r2SCAN meta-GGA gives LuN6 (#176) a middle principal plasma frequency normalised by the highest of 0.43. r2SCAN meta-GGA predicts that SnCuMg (#216) has a middle principal plasma frequency normalised by the highest of 1. r2SCAN meta-GGA predicts that NaMo2S4 (Pnnm) has a middle principal plasma frequency normalised by the highest of 0.97, an avg. imaginary dielectric constant from band-to-band transitions (800–2500 nm) of 4.2, a mean absorption cross section per unit volume of a small sphere in water at wavelengths from 700 to 1350 nm of 3.4 μm² per μm³ and a mean absorption cross section per unit volume of a small sphere in water at wavelengths from 400 to 700 nm of 4.4 μm² per μm³. r2SCAN meta-GGA predicts that Sn4KRb (#8) (remark: only rough, in a semimetal) has a middle principal plasma frequency normalised by the highest of 0.75. r2SCAN meta-GGA gives SnCdCa (#189) (remark: only rough, in a semimetal) a middle principal plasma frequency normalised by the highest of 1. r²SCAN+rVV10 predicts that HgCaK2 (#57) has a middle principal plasma frequency normalised by the highest of 0.98. r2SCAN meta-GGA predicts that Zr5Li2S8 (#12) has a middle principal plasma frequency normalised by the highest of 0.92, an avg. imaginary dielectric constant from band-to-band transitions (800–2500 nm) of 22.0, a mean absorption cross section per unit volume of a small sphere in water at wavelengths from 700 to 1350 nm of 11.4 μm² per μm³ and a mean absorption cross section per unit volume of a small sphere in water at wavelengths from 400 to 700 nm of 21.6 μm² per μm³. r2SCAN meta-GGA gives AuScGe (#186) (remark: only rough, in a semimetal) a middle principal plasma frequency normalised by the highest of 1. r²SCAN+rVV10 predicts that BiLu2O2 (#139) has a middle principal plasma frequency normalised by the highest of 1. r2SCAN meta-GGA gives Pt2ZrSc (#225) a middle principal plasma frequency normalised by the highest of 1. r²SCAN+rVV10 predicts that Th2BaP3 (#164) has a middle principal plasma frequency normalised by the highest of 1. r2SCAN meta-GGA gives Nb2KO5 (#141) a middle principal plasma frequency normalised by the highest of 1, an avg. imaginary dielectric constant from band-to-band transitions (800–2500 nm) of 9.3, a mean absorption cross section per unit volume of a small sphere in water at wavelengths from 700 to 1350 nm of 25.9 μm² per μm³ and a mean absorption cross section per unit volume of a small sphere in water at wavelengths from 400 to 700 nm of 8.5 μm² per μm³.